| crystal | symmetry | system | theory | remark | surface energy [J/m2] |
|---|---|---|---|---|---|
| Mg3Rh2Zn4 | C2/m | (100) facet, t_film = 16.6 Å | r2SCAN+SOC | doubtful: it includes the strain energy of another functional's geometry | 1.49 |
| TiPd2Au4 | C2/m | (100) surface, 9.0 Å film | EAM (force field) | - | 1.31 |
| CaSn2S5 | P-1 | (110) surface, 7.7 Å film | OFR2 | doubtful: it includes the strain energy of another functional's geometry | 0.29 |
| In3Al2P3Sb2 | Cm | (010) facet, t_film = 4.2 Å | GGA-PBEsol | - | 0.51 |
| Tb2Mo3Si4 | P21/c | (010) surface, 13.7 Å film | GGA-PBEsol | - | 2.28 |
| BaY3Ru | Pmma | (001) surface, 19.9 Å film | BEEF-vdW | doubtful: it includes the strain energy of another functional's geometry | 0.62 |
| LiInSi2O6 | C2/c | (001) surface, 7.6 Å film | GGA-PBEsol | - | 1.41 |
| Ba2CaAu | R3m | (11-20) facet, t_film = 8.9 Å | r2SCAN+SOC | doubtful: it includes the strain energy of another functional's geometry | 0.40 |
| InAl4As3Sb2 | Cm | (010) surface, 4.2 Å film | rVV10 | doubtful: it includes the strain energy of another functional's geometry | 0.58 |
| CoNi2Au3Sn6 | C2/m | (100) facet, t_film = 12.7 Å | r2SCAN+rVV10 | doubtful: it includes the strain energy of another functional's geometry | 1.41 |
| Ag2CdGeS4 | I-42m | (100) surface, 13.9 Å film | r²SCAN | - | 0.69 |
| Pd3Cu7 | C2/m | (100) facet, t_film = 19.3 Å | MACE-MPA-0 (machine-learned potential) | - | 1.54 |
| CaRuSn | P4/nmm | (100) facet, t_film = 11.3 Å | GGA-PBEsol | - | 1.26 |
| CaMg2Cu4 | I4/mmm | (100) surface, 16.4 Å film | HSE | doubtful: it includes the strain energy of another functional's geometry | 1.10 |
| Ca2CdBi2 | Cmc21 | (010) facet, t_film = 17.5 Å | r²SCAN | - | 0.57 |
| Ti2VC | P63/mmc | (11-20) facet, t_film = 5.9 Å | AM05 | doubtful: it includes the strain energy of another functional's geometry | 2.47 |